Computed values

Calculations on substitutional magnesium on the copper site (Mg_Cu) in B2 PdCu in Pm3̄m (1 in 16) with r²SCAN+SOC yield a substitution energy E_sub of -1.60 eV.
Calculations on Mg₃Rh₂NiIn₃ in P6̄2m with GAM (remark: doubtful: it includes the strain energy of another functional's geometry) yield a formation energy from the elements of -0.21 eV per atom.
Calculations on substitutional phosphorus on the carbon site (P_C) (next to 4 Si) in WSi₂C₃ in P3m1 (1 in 12) with BEEF-vdW yield an average DOS within approximately ±0.4 eV of the Fermi level of 0.322 states/eV per atom.
Calculations on the (101) Ti₂Ni surface in I4/mmm (14.2 Å film) with r²SCAN yield a work function φ of 3.11 eV.
Calculations on KAuCdSe₂ in P1̄ with r²SCAN yield a unit-cell parameter a of 5.595 Å, a lattice constant b of 7.230 Å and a lattice constant c of 7.385 Å.
With r²SCAN, we obtain for a 2D slab of Hf₂Ta₂S₄Te₃Se an average nearest-neighbour interatomic distance of 2.581 Å, a geometric thickness (center to center of the outermost atoms) of 3.801 Å, a unit-cell parameter a of 7.247 Å, a lattice constant b of 12.62 Å, a mean Se–neighbor distance (3 nearest neighbors) of 2.619 Å and a mean Te–neighbor distance (3 nearest neighbors) of 2.837 Å.
Calculations on the neutral copper vacancy (V_Cu) in Ca₂Pt₃Cu in R3̄m (24-atom cell) with r²SCAN yield an average nearest-neighbor outward relaxation at the defect site of 0.024 Å and a max. displacement of host atoms of 0.054 Å.
Calculations on substitutional tellurium on the iodine site (Te_I) (site 3 of 3) in ordered TiBr₀.₅I₂.₅ in Amm2 (1 in 20) with rVV10 (remark: doubtful: the moment doesn't fit the electron count, so bands are partly filled on this k-mesh) yield an average DOS within approximately ±0.4 eV of the Fermi level of 0.702 states/eV per atom, a degree of spin polarisation around EF of 21.65 %, a net spin magnetization integrated over the cell of 1.194 Bohr magnetons and a maximum atom-resolved spin moment of 0.543 Bohr magnetons.
With r²SCAN, we obtain for Ti substituting for Sn in Zn2SnSe4 in I-42m (1 in 5) a theoretical largest eigenvalue gap in the neighborhood of the Fermi level of 1.733 eV and a theoretical highest occupied to lowest unoccupied eigenvalue gap of 1.733 eV.
Calculations on the neutral chlorine vacancy (V_Cl) in Rb₂ThCl₂I₄ in C2/m (36-atom cell) with r²SCAN+rVV10 yield a theoretical largest eigenvalue gap in the neighborhood of the Fermi level of 3.296 eV and a theoretical highest occupied to lowest unoccupied eigenvalue gap of 0.347 eV.
Calculations on the (100) Y₂Zn₂Al surface in P4/mbm (13.8 Å film) with GGA-PBEsol yield a surface formation energy of 1.35 J m-2.
Calculations on substitutional germanium on the silicon site (Ge_Si) (site 2 of 3) in silicon carbide in C2 (1 in 15) with DFT-LDA (remark: doubtful: it includes the strain energy of another functional's geometry) yield a substitution energy E_sub of 0.86 eV.